DFT results

fcc Al Σ33(554)/[11̄0] symmetric tilt boundary | GGA-PBEsol (remark: the same calculation in r2SCAN missed its lab check) | grain boundary energy: 0.383 J/m²